DFT results

We ran r2SCAN on P-4m2 Si3Ge with 7.5×10²⁰ Te atoms/cm³ occupying 6.25% of the Ge positions (ordered alloy phase, periodic dopants in the neutral charge state, undoped r2SCAN lattice vectors, spin-orbit effects omitted) (remark: not checked against measurements) and found that its valence-band shift ΔEv relative to the undoped crystal, aligned at the host cores is -0.089 eV, its valence-band-edge spectral weight after doping is 98 %, its Te share of the VB edge is 2.6 %, its change in CBM energy due to doping, with the host atom cores as reference is -0.314 eV, its unfolded spectral weight of the conduction band minimum is 81 % and its Te share of the CB edge is 8.1 %.